DFT results

1. Ba3Ge4Mg7 (C2/m, #12): r²SCAN absorption cross section per particle volume (C_abs/V) for a small sphere immersed in water, 400 to 700 nm 14 μm²/μm³, absorption cross section per particle volume (C_abs/V) for a small sphere immersed in water, 700 to 1350 nm 4.8 μm²/μm³
2. Rh5Si2Zr3 (P4/mbm, #127): r²SCAN calculated energy band gap 0.0 eV
3. AuCaGePd (P4/nmm, #129): r²SCAN L* (CIELAB colour) 74, CIELAB red-green coordinate a* -2, CIELAB yellow-blue coordinate b* 3, C* (CIELAB color) 4
4. Br8CdCo2Rb (R-3, #148): r²SCAN+U+rVV10 E_form -0.8 eV/atom